Calculated properties

formula  space group  system  functional  remark  result  experimental value
B82 Ni2In  -  -  OFR2  -  near-Fermi-level density of states (DOS, window half-width ≈ 0.2 eV) 0.678 states/eV per atom  -
In2GaPSb2  I-4m2  -  r²SCAN  -  single-crystal elastic constant C44 37.99 GPa; Poisson's ratio from the Hill-averaged bulk and shear moduli 0.268; estimated Vickers hardness (empirical correlation) 4.472 GPa; polycrystalline longitudinal sound velocity 4.189 km/s; transverse elastic wave velocity in the polycrystal 2.357 km/s; ΘD (elastic) 251.8 K  -
ZrP2O6H2  P-3m1  +0.8% (0001) biaxial strain  HSE06+D3  doubtful  mh* (harmonic average over directions) 1.881 mₑ  -
cubic ZrN  -  -  CHGNet 0.3.0 (machine-learned potential)  -  isotropic shear modulus μ (Hill approximation) 48.02 GPa; E_Hill 134.3 GPa; single-crystal elastic constant C11 289.8 GPa; single-crystal elastic constant C12 185.0 GPa; single-crystal elastic constant C44 45.29 GPa; Poisson's ratio from the Hill-averaged bulk and shear moduli 0.398  shear modulus = 160 GPa, Young's modulus = 510 GPa (fcc), C11 = 471 GPa (rock salt), C12 = 88 GPa (rock salt), C44 = 138 GPa (rock salt), Poisson's ratio = 0.25
low quartz (SiO2)  -  +4.5% [0001]/[11-20] shear strain  r²SCAN  -  energy relative to the unstrained structure 4.780 meV per atom; shear stress 2.626 GPa  -
Rh6Pt  C2/m  uniaxial strain ε = +1.6% along [010]  HSE06  -  computed bandgap 0.00 eV  -
In3GaPAs3  P3m1  -1.5% (0001) biaxial strain  PBE0  -  computed bandgap 1.28 eV  -
SmZn2Ge2  I4/mmm  -  r²SCAN  -  formation energy from the elements -0.47 eV/atom  -
C12H16NiO2S8  P-1  -  rVV10  without LO-TO splitting  highest phonon wavenumber at q = 0 (without LO–TO splitting) 3043 cm^-1  -
ZrRuFeGe  F-43m  -  r²SCAN  -  unit-cell edge length a 6.129 Å; ρ 9.255 g/cm^3; mean NN distance 2.654 Å  -
ScIn3S6  R-3  -0.5% biaxial strain in the (10-10) plane  r²SCAN  -  average volume per atom 21.9 Å3/atom  -
Cu2InGaS4  I-42m  P = 4.5 GPa  PBEsol  -  electron band mass 0.09 mₑ  -
TiFeCoSi  P4_222  -  OFR2  -  computed bandgap 0.00 eV  -
ZrMnPt2  Pmmm  -0.5% (001) biaxial strain  PET-OMat-S (machine-learned potential)  not the ground state  energy relative to the unstrained structure 0.429 meV per atom; avg. in-plane stress (+ = tension) -0.869 GPa  -
ZrFeRhGa  F-43m  -  MACE-MPA-0 (machine-learned potential)  -  isotropic shear modulus μ (Hill approximation) 64.69 GPa; E_Hill 171.2 GPa; single-crystal elastic constant C11 219.6 GPa; single-crystal elastic constant C12 132.9 GPa; single-crystal elastic constant C44 84.66 GPa; Poisson's ratio from the Hill-averaged bulk and shear moduli 0.324  -
CdZn7S7Se  P3m1  -  mTASK  -  onset energy of strong light absorption (abs. coeff. 10/μm) 4.611 eV; reflectance at 589 nm 14.27 %; refractive index at a wavelength of 589 nm 2.214; imaginary part of the refractive index at 589 nm 0.000; refractive index at a wavelength of 193 nm 2.797; imaginary part of the refractive index at 193 nm 0.925  -
Sc2In3AlN6  P3m1  +3.6% (0001) biaxial strain  DD-r²SCANH  -  computed bandgap 2.26 eV  -
Sr2CaTl2As4  C2/m  -  PET-MAD-S 1.6 (machine-learned potential)  -  formation energy from the elements -0.80 eV/atom  -
Cu2SnSeS2  Cc  -  HSE06  -  average volume per atom 21.4 Å3/atom  -
Sr2MnTaO6  Fm-3m  -  r²SCAN  -  formation energy from the elements -3.06 eV/atom  -
Cu2HgAl2S5  Cc  -  r²SCAN  -  mh* (harmonic average over directions) 0.578 mₑ  -
Mg2Cd6S5Se3  P3m1  -  PBEsol  -  mh* (harmonic average over directions) 0.366 mₑ  -
GeSi3C3Sn  P3m1  -  r²SCAN+rVV10  -  computed bandgap 0.00 eV  -
TaTe3Se  Ama2  -  HSE06  -  computed bandgap 0.00 eV  -
calcium ferrite-type CaAl2O4  Pnma  -  HSE06  -  computed direct gap Eg,dir 6.768 eV  -
Bi2RuNiO6  P4/mmm  -  LDA  -  computed bandgap 0.00 eV  -
CaCdMg4Cu4  P-1  -  PET-OMat-S (machine-learned potential)  -  formation energy from the elements -0.06 eV/atom  -
C5H4N2O2  P2_1/m  P = 2 GPa  r²SCAN+D3(BJ)  -  maximum first-shell C–neighbour separation r_max 1.497 Å; volume change -9.043 %  -
MnFe5Cd4  P4/mmm  -  HSE12  -  magnetic moment per atom 1.90 μB per atom  -
La9Co2NiBi3  P-3m1  uniaxial strain ε = +1.2% along [1-100]  PET-MAD-S 1.6 (machine-learned potential)  -  energy relative to the unstrained structure 0.555 meV per atom; uniaxial stress σ (positive in tension) 0.495 GPa  -
BeHg4Te5  I-4  +2.4% (001) biaxial strain  HSEsol  -  computed bandgap 0.39 eV  -
La2Mo2C3  C2/m  +1.5% (100) biaxial strain  LAK  -  computed bandgap 0.00 eV  -